Calculated properties

Q: What does r2SCAN+SOC give for Mo₃V₂Nb₄ (space group P-3m1)?
A: The average volume per atom is 16.1 A^3/atom.

Q: What does PET-OMat-S (machine-learned potential) give for ordered Cd₀.₂₅Zn₀.₇₅Se₀.₇₅Te₀.₂₅ (space group Imm2)?
A: The average volume per atom is 26.6 A^3/atom.